Calculated properties

amorphous InGaZnO4 (cooled at 270 K/ps), H atom (neighbours Ga at 1.57 Å (which has 3 O); nearest O at 2.73 and 2.77 Å) at an O vacancy holding one H (charge +1; as H on metal; the missing O was bonded to 1 In, 1 Ga and 2 Zn; nearest metals Ga at 1.9 Å, Zn at 2.4 Å, Zn at 2.5 Å, In at 2.8 Å and Ga at 3.3 Å) / LAK on r2SCAN geometries (remark: such values missed their lab check, which had only other elements; a learned potential made the glass) / ²H quadrupole coupling C_Q (eQV_zz/h) 0.082 MHz / electric field gradient asymmetry parameter 0.01
an isolated pair of neutral As and Xe atoms, lowest electronic state found, classical scattering by the repulsive part of the potential, by centre-of-mass energy / scalar-relativistic MP2 (remark: not checked against measurements) / MTCS at 100 eV 5.22 Å² / MTCS at 300 eV 3.19 Å²
the gas-phase dissociative ionization e⁻ + Mo(SiH3)F5 → MoF5 + SiH3⁺ + 2 e⁻ / PBE0-D3(BJ)//ωB97X-D3(BJ) (remark: not checked against measurements) / thermochemical threshold at 0 K 9.12 eV
HI adsorbed on the clean NiSi(010) surface, indexed in the Pnma setting with b shortest, adsorbed as the whole molecule, 0.89 per square nanometre / rev-vdW-DF2 (remark: the thin slab distorts; at best metastable, as a reacted form is lower in r2SCAN+rVV10) / shortest I_ads–Ni_surf bond distance 2.66 Å